DFT results

BaPtO3 (space group Pbca); r2SCAN meta-GGA; weighted surface energy γ̄ (Wulff shape): 0.74 J/m^2; percentage area of the main crystallographic form in the equilibrium habit: 49 %; flatness of the crystal's equilibrium form: 1.05; elongation of the equilibrium crystal shape: 3.15; sphericity of the Wulff shape: 0.79; E_form (5 nm NP): -1.631 eV/atom